We ran r²SCAN+U shifted to the HSE06 gap on huntite-type CeSc3(BO3)4 and found that its long-wavelength refractive index is 1.74, its optical permittivity ε_opt is 3.04, its refractive index at a wavelength of 589 nm is 1.76, its long-wavelength birefringence is 0.054, its optical birefringence at 589 nm is 0.056 and its Abbe number Vd is 69. We ran r²SCAN shifted to the HSE06 gap on Na3YSc2Se6 (space group C2/m) and found that its long-wavelength refractive index is 2.43, its optical permittivity ε_opt is 5.88, its refractive index at a wavelength of 589 nm is 2.62, its long-wavelength birefringence is 0.168, its optical birefringence at 589 nm is 0.249 and its optical absorption edge at 1 μm⁻¹ (direct transitions only) is 3.11 eV. When C17H14AgClN2O5 (space group P21/m, no. 11) is calculated with r²SCAN+rVV10 shifted to the HSE06 gap, the long-wavelength refractive index is 1.89, the optical permittivity ε_opt is 3.56, the refractive index at a wavelength of 589 nm is 2.00, the long-wavelength birefringence is 0.742, the optical birefringence at 589 nm is 0.957 and the optical absorption edge at 1 μm⁻¹ (direct transitions only) is 2.76 eV. When C15H15F3O (space group P21, no. 4) is calculated with r²SCAN+rVV10 shifted to the HSE06 gap, the long-wavelength refractive index is 1.66, the optical permittivity ε_opt is 2.76, the refractive index at a wavelength of 589 nm is 1.69, the long-wavelength birefringence is 0.186, the optical birefringence at 589 nm is 0.207 and the Abbe number Vd is 30. When CaMnGe2O6 (space group C2/c, no. 15) is calculated with r²SCAN+U shifted to the HSE06 gap, the long-wavelength refractive index is 1.82, the optical permittivity ε_opt is 3.31, the refractive index at a wavelength of 589 nm is 1.85, the long-wavelength birefringence is 0.056, the optical birefringence at 589 nm is 0.060 and the Abbe number Vd is 35. When MgFe2O2(BO3) (space group Pbam) is calculated with r²SCAN+U shifted to the HSE06 gap, the long-wavelength refractive index is 2.07, the optical permittivity ε_opt is 4.29, the refractive index at a wavelength of 589 nm is 1.72, the long-wavelength birefringence is 0.188, the optical birefringence at 589 nm is 0.931 and the optical absorption edge at 1 μm⁻¹ (direct transitions only) is 1.72 eV. When TlInGa2F8 (space group P-3m1) is calculated with r²SCAN shifted to the HSE06 gap, the long-wavelength refractive index is 1.52, the optical permittivity ε_opt is 2.32, the refractive index at a wavelength of 589 nm is 1.56, the long-wavelength birefringence is 0.000, the optical birefringence at 589 nm is 0.005 and the Abbe number Vd is 23. We ran r²SCAN+U shifted to the HSE06 gap on MnO(SO4) (space group C2/c, no. 15) and found that its long-wavelength refractive index is 2.19, its optical permittivity ε_opt is 4.81, its refractive index at a wavelength of 589 nm is 2.42, its long-wavelength birefringence is 0.443, its optical birefringence at 589 nm is 0.503 and its optical absorption edge at 1 μm⁻¹ (direct transitions only) is 2.19 eV. We ran r²SCAN shifted to the HSE06 gap on Cs2RbAsO4 (space group Imm2, no. 44) and found that its long-wavelength refractive index is 1.64, its optical permittivity ε_opt is 2.69, its refractive index at a wavelength of 589 nm is 1.66, its long-wavelength birefringence is 0.014, its optical birefringence at 589 nm is 0.016 and its Abbe number Vd is 48. We ran r²SCAN shifted to the HSE06 gap on CaMoN2 (space group P63/mmc, no. 194) and found that its long-wavelength refractive index is 3.43, its optical permittivity ε_opt is 11.8, its refractive index at a wavelength of 589 nm is 4.17, its long-wavelength birefringence is 0.814, its optical birefringence at 589 nm is 1.567 and its optical absorption edge at 1 μm⁻¹ (direct transitions only) is 1.74 eV. When Mg2TcN3 (space group P-1, no. 2) is calculated with r²SCAN shifted to the HSE06 gap, the long-wavelength refractive index is 2.82, the optical permittivity ε_opt is 7.95, the refractive index at a wavelength of 589 nm is 3.50, the long-wavelength birefringence is 0.521, the optical birefringence at 589 nm is 1.046 and the optical absorption edge at 1 μm⁻¹ (direct transitions only) is 1.99 eV. We ran r²SCAN shifted to the HSE06 gap on Na2Pd(SO4)2 (space group P-1, no. 2) and found that its long-wavelength refractive index is 1.66, its optical permittivity ε_opt is 2.76, its refractive index at a wavelength of 589 nm is 1.69, its long-wavelength birefringence is 0.177, its optical birefringence at 589 nm is 0.210 and its Abbe number Vd is 29. When NaRuCl6 (space group R-3m) is calculated with r²SCAN+rVV10 shifted to the HSE06 gap, the long-wavelength refractive index is 2.20, the optical permittivity ε_opt is 4.85, the refractive index at a wavelength of 589 nm is 2.88, the long-wavelength birefringence is 0.022, the optical birefringence at 589 nm is 0.129 and the optical absorption edge at 1 μm⁻¹ (direct transitions only) is 2.02 eV. When Y2MgNiO6 (space group P21/c) is calculated with r²SCAN+U shifted to the HSE06 gap, the long-wavelength refractive index is 2.31, the optical permittivity ε_opt is 5.33, the refractive index at a wavelength of 589 nm is 2.48, the long-wavelength birefringence is 0.041, the optical birefringence at 589 nm is 0.051 and the Abbe number Vd is 8.8. We ran r²SCAN shifted to the HSE06 gap on Sc2TiO5 (space group Pnma, no. 62) and found that its long-wavelength refractive index is 2.13, its optical permittivity ε_opt is 4.52, its refractive index at a wavelength of 589 nm is 2.18, its long-wavelength birefringence is 0.108, its optical birefringence at 589 nm is 0.119 and its Abbe number Vd is 30. We ran r²SCAN shifted to the HSE06 gap on CuAlTeO6 (space group P42nm, no. 102) and found that its long-wavelength refractive index is 2.38, its optical permittivity ε_opt is 5.66, its refractive index at a wavelength of 589 nm is 2.75, its long-wavelength birefringence is 0.017, its optical birefringence at 589 nm is 0.183 and its optical absorption edge at 1 μm⁻¹ (direct transitions only) is 2.41 eV.